Simulation summary

Calculations on MgNi3Al2 (space group No. 123) with r2SCAN yield an absorptive part of the interband relative permittivity at 0.5 eV of 42, an absorptive part of the interband relative permittivity at 0.75 eV of 34, an absorptive part of the interband relative permittivity at 1 eV of 19, an absorptive part of the interband relative permittivity at 1.25 eV of 13, an absorptive part of the interband relative permittivity at 1.5 eV of 9.8 and an absorptive part of the interband relative permittivity at 2 eV of 8.9. Calculations on Y2AgZn3 (space group No. 69) with r2SCAN yield a lightness (L*) of 82, a CIE 1976 a* coordinate of -1, a CIELAB yellow-blue coordinate b* of 24 and a metric chroma C*ab of 24.